{"compound": "bilayer of α-In2Se3-type Ga2S3 (fourfold side up) on α-In2Se3-type Ga2S3 (fourfold side down) midway between AbBcA BcAaB and AbBcA CaBbC stacking", "system": "site order: bottom to top, uppercase = anion", "method": "rev-vdW-DF2", "remark": "not checked against measurements; sensitive to the choice of valence shells", "energy relative to AbBcA BcAaB stacking [meV per unit cell]": 20.23, "vertical distance between the nearest atomic planes of adjacent layers [Å]": 3.187}